- trigonal Ga₂NP in P3̄m1, at p = 4.5 GPa: rVV10 density of states within about 0.2 eV of the Fermi energy 0.266 states/eV per atom
- H2O in P42nm, +3.6% uniaxial strain along [001]: r²SCAN+D3(BJ) hole effective mass (harmonic mean over directions) 2.308 m₀, strain energy E_s 0.233 meV/atom, uniaxial stress (+ tensile, − compressive) 0.812 GPa